At the r2SCAN meta-GGA level, tetragonal BaAg2Te2 (I4/mmm) shows a bulk modulus B0 of 43 GPa. According to AM05, trigonal Sc3Te2Se (P-3m1) has an E_f of -1.29 eV atom⁻¹. At the r2SCAN meta-GGA level, monoclinic Al3GaSe2S2 (Pm) shows a CBM effective mass of 0.47 m_e. At the DFT (PBEsol) level, tetragonal TlPd5As (P4/mmm) (same cell size and shape as CdPd5As) shows a density of states N(E) averaged over approximately EF ± 0.2 eV of 0.146 states/eV per atom. According to r2SCAN meta-GGA, tetragonal Pb2Fe2OS2F2 (I4/mmm) (biaxially strained by -3% in the (001) plane) has a net spin moment of 0.89 μB per atom. At the DFT-LDA level, Rb2Na2TiTe4 (C222) shows an E_f of -0.86 eV atom⁻¹. At the HSE06 hybrid DFT level, tetragonal MgHgSn2P4 (I-4) shows a unit-cell parameter a of 5.903 Å, a c of 11.53 Å, a mass per unit volume of 4.845 g/cm3, a mean nearest-neighbour (NN) spacing of 2.526 Å, a shortest Hg–neighbor distance in the first coordination shell of 2.573 Å and a maximum distance from Hg to its first-shell neighbors of 2.573 Å. According to AM05, trigonal TiV2CN2 (P3m1) has an average volume per atom of 8.9 Å³/atom. According to PBEsol+DMFT, orthorhombic MgPt2Ni (Cmmm) has a largest paramagnetic-state d-shell local moment at long times of 0.329 μ_B, a max. instantaneous d moment of 1.052 μ_B and a quasiparticle mass renormalisation of 1.678. According to EAM (force field), Ta4W2Mo3 (P-3m1) has an average volume per atom of 16.7 Å³/atom. At the CAM-B3LYP level, Cd2AsI (I-42d) shows a min. optical phonon freq. at Γ (imag. as negative) of 28.32 cm-1. According to r2SCAN meta-GGA, orthorhombic V2Al (Cmcm) (biaxially strained by +2% in the (010) plane) has a density of states N(E) averaged over approximately EF ± 0.2 eV of 0.892 states/eV per atom, an energy difference ΔE with respect to the unstrained lattice of 6.257 meV atom⁻¹ and a mean in-plane stress (negative in compression) of 3.497 GPa.